ordered Hf0.5Zr0.5O2 (Pc, no. 7), pair made of a carbon dopant on an oxygen site and a scandium dopant on a hafnium site, polar o-phase, (001) planes stacked Hf/Zr/Hf/Zr, q = +1, O site with 2 × d(Hf–O) of 2.04–2.13 Å and 1 × d(Zr–O) of 2.17 Å by DFT-r2SCAN (remark: such values missed their lab check, which had only other elements; the ground state's spin is unsure) → initial-state Hf 4f BE shift vs. pristine bulk (one atom, 2.8 Å from defect center) 0.28 eV, initial-state Zr 3d BE shift vs. pristine bulk (one atom, 3.2 Å from defect center) -0.47 eV, initial-state Zr 3d BE shift vs. pristine bulk (one atom, 3.3 Å from defect center) 0.23 eV, initial-state Zr 3d BE shift vs. pristine bulk (one atom, 3.9 Å from defect center) 0.31 eV, initial-state Zr 3d BE shift vs. pristine bulk (one atom, 5.4 Å from defect center) 0.34 eV